First-principles data

compound	space group	system	functional	remark	result	measured
orthorhombic NaTmGe	Pnma, orthorhombic	-	DFT (r2SCAN)	4f moments left out	net magnetic moment 0.00 μB per atom	-
orthorhombic AgAlTi$_{2}$O$_{6}$	Immm, orthorhombic	-	DFT (r2SCAN)	-	net magnetic moment 0.00 μB per atom	-
monoclinic FeHf$_{2}$ZrN$_{5}$	Cm, monoclinic	-	DFT (r2SCAN)	-	largest atomic moment 3.23 μB; magnetisation 0.00 T; size of the spin polarisation at Fermi level 64 %	-
triclinic KCoO$_{2}$	P1, triclinic	-	DFT (r2SCAN)	-	formation energy -1.37 eV per atom	-
orthorhombic NaCu$_{2}$MnTc$_{4}$O$_{12}$	Immm, orthorhombic	-	r²SCAN+U+rVV10	-	formation energy -1.65 eV per atom	-
Zr6Nb3C2N7	R-3m	-	DFT (r2SCAN)	-	shear modulus 174 GPa; Young's modulus 432 GPa	-
cubic CrSi(2 1 0) surface	P2$_{1}$3, cubic	-	DFT (r2SCAN)	-	surface energy 2.06 J/m²	-
YSc2Ge	P21/c	-	DFT (r2SCAN)	-	formation energy -0.61 eV per atom	-
rutile MoO2	P42/mnm	-	r²SCAN+U	-	density 6.13 g/cm³; states at Fermi level 0.096 per eV per atom	MoO2 (monoclinic, P21/c): density = 6.34 g/cm³
monoclinic Zn$_{2}$TiTe$_{4}$	P2, monoclinic	-	r²SCAN+rVV10	-	density 5.92 g/cm³; energy above competing phases 57 meV/atom; cohesive energy 3.22 eV/atom; states at Fermi level 0.16 per eV per atom	-
orthorhombic Zr$_{3}$CoZn	Pmc2$_{1}$, orthorhombic	-	DFT (r2SCAN)	-	largest atomic moment 1.08 μB; magnetisation 0.00 T; size of the spin polarisation at Fermi level 0.00 %; lead of parallel spins over the best other order -36 meV per magnetic atom	-
monoclinic Sr$_{2}$FeRuO$_{6}$	P2$_{1}$/c, monoclinic	-	r²SCAN+U	-	calculated least direct gap 1.14 eV	-
monoclinic Sc$_{2}$SiTe$_{5}$	P2/m, monoclinic	-	r²SCAN+rVV10	-	largest atomic moment 0.35 μB; magnetisation 0.00 T; lead of parallel spins over the best other order -2 meV per magnetic atom	-
rhombohedral Be$_{3}$Al$_{2}$C$_{3}$	R-3m, rhombohedral	-	diffusion Monte Carlo on cohesion (with LDA's fixed nodes, against r²SCAN)	-	correction by diffusion Monte Carlo to the cohesive energy -0.17 eV per atom	-
ZrMoO4	P-421m	-	DFT (r2SCAN)	-	volume 12.0 Å³ per atom	-
orthorhombic Sc$_{2}$MoN	Pmm2, orthorhombic	-	DFT (r2SCAN)	-	net magnetic moment 0.00 μB per atom	-
orthorhombic Zn$_{3}$SnO$_{5}$	Pmn2$_{1}$, orthorhombic	-	r²SCAN+rVV10	-	density 6.19 g/cm³; energy above competing phases 13 meV/atom; cohesive energy 4.28 eV/atom	-
monoclinic Bi$_{2}$RuO$_{5}$	P2$_{1}$/c, monoclinic	-	r²SCAN+rVV10	-	volume 12.8 Å³ per atom	-
orthorhombic Ag$_{2}$HfTiO$_{5}$	Cmm2, orthorhombic	-	DFT (r2SCAN)	-	volume 13.8 Å³ per atom	-
cubic Sc$_{2}$NiCu	Pm-3m, cubic	-	DFT (r2SCAN)	-	bulk modulus 106 GPa	-
ZrV2O5	Pnma	-	r²SCAN+U	-	density 5.50 g/cm³; energy above competing phases 20 meV/atom	-
monoclinic BiP$_{2}$O$_{6}$F	P2$_{1}$, monoclinic	-	r²SCAN+rVV10	-	volume 14.3 Å³ per atom	-
orthorhombic FePt	Imma, orthorhombic	double counting: fixed, kelvin: 600	r²SCAN+DMFT at 600 K with a fixed double counting	-	magnetic ions' share of the states at the poorer edge of the gap by DMFT, taken as 0 if there is no gap or a wide band sets it 0.00 %	-
Bi2HgO6	P42/mnm	-	DFT (r2SCAN)	-	formation energy -0.72 eV per atom	-